formula  system  method  N 2p character of the excess-electron orbital in the highly stretched anion [%]  Br 4p character of the excess-electron orbital in the highly stretched anion [%]  F 2p character of the excess-electron orbital in the highly stretched anion [%]  root-mean-square radius of the extra electron's orbital in the much stretched anion [Å]
gaseous NFBr2  name: dibromofluoroamine  ωB97M-V//ωB97X-D3(BJ)  74  14  10  1.3